Simulation summary

AgInSn2S6 (C2/m) by GGA-PBEsol => total magnetic moment per atom 0.0 μ_B/atom
LaPdAs (P6_3/mmc) by r2SCAN meta-GGA => formation energy from the elements -1.4 eV/atom
Th3C2N (P-3m1) by r2SCAN meta-GGA => density 10.80 g cm⁻³, energy above the convex hull of competing phases -5 meV atom⁻¹, cohesion energy 7.18 eV/atom, N(E_F) 0.27 per eV per atom
GaAs: GaAs with 2 N and 1 H added, and 2 As and 1 Ga removed, in charge state −2, structure 252f67 by r2SCAN meta-GGA => E_rel (start = 0) 0.56 eV
Li2Ca3Mg2F12 (I41/acd) by r2SCAN meta-GGA => computed band gap E_g 8.0 eV
Mg3I5Cl (P31m), ion: Mn2+ by r²SCAN+U, scaled to measurement => E_em(Mn²⁺) from r²SCAN+U 1.89 eV
MoPt2-type VPt2, (110)-oriented surface by GGA-PBE => vacuum work function 5.1 eV
GaAs grown in a hydrogen ambient (10^−1 bar, 500 °C, anion share 0.5) with Be at a doping level of 10^16.4 cm⁻³ and given a post-growth anneal at 400 °C by HSE (33% exact exchange) defect energies in mass action (remark: an upper limit) => compensating charge density (log10 of the value in cm⁻³) 12